Computed values

We ran SCAN on C18H10Br2N2 (P2_1/c, no. 14) (remark: doubtful: it includes the strain energy of another functional's geometry) and found that its heat of formation is -0.06 eV/atom.
When BiSbTe3 (Cc, no. 9) is calculated with MACE-MPA-0 (machine-learned potential), the heat of formation is -0.11 eV/atom.
We ran WC on SrLaZn2Si2 (P-3m1) and found that its heat of formation is -0.58 eV/atom.
When PbSiP2 (I-42d, no. 122) is calculated with DFT-PBEsol, the heat of formation is -0.03 eV/atom.
When CaIr2In2 (P2_1/m, no. 11) is calculated with MACE-MPA-0 (machine-learned potential), the heat of formation is -0.27 eV/atom.
When Cr3W3Ge2 (R32, no. 155) is calculated with r²SCAN+rVV10, the heat of formation is 0.11 eV/atom.
We ran PET-OMat-S (machine-learned potential) on TiRhPdGa (F-43m, no. 216) and found that its heat of formation is -0.71 eV/atom.
We ran AM05 on Nb3Cr (P6_3/mmc, no. 194) (remark: doubtful: it includes the strain energy of another functional's geometry) and found that its heat of formation is 0.16 eV/atom.
We ran DFT-r2SCAN on Zr6Ge2N (P-31m, no. 162) and found that its heat of formation is -0.61 eV/atom.
When Ba2ScBiSn2O9 (Cmmm, no. 65) is calculated with DFT-PBEsol, the heat of formation is -2.31 eV/atom.
When Ti3S2Se2Te2 (P3m1, no. 156) is calculated with optB88-vdW (remark: doubtful: it includes the strain energy of another functional's geometry), the heat of formation is -0.99 eV/atom.
We ran DFT-PBEsol on V2MoO8 (C2, no. 5) and found that its heat of formation is -2.18 eV/atom.